First-principles data

* MgCdZn$_{3}$O$_{5}$ (space group Cm, no. 8): MACE-MPA-0 (machine-learned potential) K$_{0}$ 114 GPa
* ScGaIn$_{2}$O$_{6}$ (space group R3, no. 146): LDA K$_{0}$ 195 GPa
* tin(IV) sulfide (space group Fd$\bar{3}$m, no. 227): PET-MAD-S 1.6 (machine-learned potential) K$_{0}$ 47 GPa [lab value: SnS2 (berndtite, P-3m1): bulk modulus 29 GPa (single crystal, isothermal, linear P-V fit to 5 GPa, static compression)]
* Ta$_{5}$WC$_{6}$ (space group Cmmm, no. 65): PET-OMAD-S (machine-learned potential) K$_{0}$ 316 GPa
* Ca$_{6}$SnPbO$_{2}$ (space group Fm$\bar{3}$m, no. 225): LDA K$_{0}$ 66 GPa
* NaLiPtH$_{4}$ (space group I$\bar{4}$m2, no. 119): r²SCAN K$_{0}$ 30 GPa
* Ga$_{3}$AlN$_{2}$P$_{2}$ (space group P3m1, no. 156): PBEsol K$_{0}$ 115 GPa
* Y$_{2}$Sc$_{2}$AlInN$_{6}$ (space group P2/m, no. 10): MACE-MPA-0 (machine-learned potential) K$_{0}$ 181 GPa
* CdZn5S4Te2 (space group Cm): Stillinger-Weber (force field) K$_{0}$ 81 GPa
* MgCd$_{3}$SSe$_{3}$ (space group R3m, no. 160): SevenNet-l3i5 (machine-learned potential) K$_{0}$ 47 GPa
* NbMo$_{2}$ (space group Fmmm, no. 69): PBEsol K$_{0}$ 247 GPa
* RuPtRh2Ni2 (space group C2/m): SevenNet-0 (machine-learned potential) K$_{0}$ 257 GPa
* Zn$_{5}$S$_{3}$SeTe (space group Imm2, no. 44): PBE K$_{0}$ 61 GPa
* CsKPdBr4 (space group Pmmm): PET-OMAD-S (machine-learned potential) K$_{0}$ 11 GPa
* AgCrTiS$_{4}$ (space group Imma, no. 74): MACE-MPA-0 (machine-learned potential) K$_{0}$ 84 GPa
* NbZr$_{2}$TiSi$_{4}$ (space group Pm, no. 6): PET-OMAD-S (machine-learned potential) K$_{0}$ 148 GPa
* Sn$_{2}$GeSi (space group Pmm2, no. 25): PET-MAD-S 1.6 (machine-learned potential) K$_{0}$ 53 GPa
* YFeNiSi2 (space group I-4m2): PET-OMat-S (machine-learned potential) K$_{0}$ 141 GPa
* MgZn$_{3}$Sn$_{2}$Si$_{2}$O$_{12}$ (space group R3, no. 146): rigid-ion Morse (force field) K$_{0}$ 157 GPa
* ZnCdTiSnO$_{6}$ (space group R3, no. 146): MACE-MPA-0 (machine-learned potential) K$_{0}$ 66 GPa
* In9AlGa2N12 (space group P31m): PET-OMat-S (machine-learned potential) K$_{0}$ 128 GPa
* IrCoNiAl$_{3}$ (space group P4mm, no. 99): PET-OMat-S (machine-learned potential) K$_{0}$ 183 GPa
* CaPb$_{3}$I$_{8}$ (space group P$\bar{3}$m1, no. 164): PET-MAD-S 1.6+D3(BJ) (machine-learned potential) K$_{0}$ 13 GPa
* SrSn2Pb (space group P4/mmm): MACE-MPA-0 (machine-learned potential) K$_{0}$ 35 GPa
* Ta$_{3}$Nb$_{3}$C$_{2}$N (space group P3, no. 143): PET-MAD-S 1.6 (machine-learned potential) K$_{0}$ 235 GPa
* Sb$_{4}$SeS$_{3}$I$_{4}$ (space group Pm, no. 6): PET-MAD-S 1.6+D3(BJ) (machine-learned potential) K$_{0}$ 21 GPa
* cesium chloride (space group Pm$\bar{3}$m, no. 221): PET-MAD-S 1.6 (machine-learned potential) K$_{0}$ 26 GPa [lab value: bulk modulus 17.3 GPa (CsCl structure, 300 K)]
* Zn$_{8}$SeS$_{6}$O (space group F$\bar{4}$3m, no. 216): MACE-MPA-0 (machine-learned potential) K$_{0}$ 69 GPa
* TaNb$_{2}$CN$_{2}$ (space group Imm2, no. 44): PET-MAD-S 1.6 (machine-learned potential) K$_{0}$ 283 GPa
* Fe$_{5}$Ni$_{2}$ (space group C2/m, no. 12): MACE-MPA-0 (machine-learned potential) K$_{0}$ 138 GPa
* YSi$_{2}$TaO$_{8}$ (space group I$\bar{4}$, no. 82): PBEsol K$_{0}$ 233 GPa
* CoCdAs (space group P4/nmm): MACE-MPA-0 (machine-learned potential) K$_{0}$ 94 GPa